[AM05] ordered Ga0.2In0.8As in Cm, monoclinic (remark: doubtful: it includes the strain energy of another functional's geometry): formation energy from the elements = -0.23 eV atom⁻¹
[DFT (LDA)] MgYNO in P4/mmm: formation energy from the elements = -2.59 eV atom⁻¹